DFT results

[DFT-PBEsol] Ca4PdAu2Ag(11-20) surface [#166], d_slab = 12.6 Å: surface energy = 0.72 J/m2
[DFT (LDA)] L21 VNi2Al(110) surface, d_slab = 10.1 Å (remark: doubtful: it includes the strain energy of another functional's geometry): surface energy = 2.28 J/m2
[hybrid DFT (HSE06)] RhCo3Ni2 [P3m1], (11-20) surface, 5.1 Å film (remark: doubtful: it includes the strain energy of another functional's geometry): surface energy = 1.78 J/m2
[DFT-PBEsol] CsCeS2 [R-3m], (11-20) surface, 4.2 Å film: surface energy = 0.49 J/m2
[hybrid DFT (HSE06)] ScCrO3(001) surface [#62], d_slab = 10.0 Å (remark: not the ground state): surface energy = 1.81 J/m2
[DFT-PBEsol] TaNi6Cu5(001) surface [#10], d_slab = 18.4 Å: surface energy = 1.93 J/m2
[DFT (r2SCAN)] SrAu2Zn2(100) surface [#139], d_slab = 6.3 Å: surface energy = 0.87 J/m2
[DFT (r2SCAN)] BaBiS2F(100) surface [#129], d_slab = 6.3 Å: surface energy = 0.67 J/m2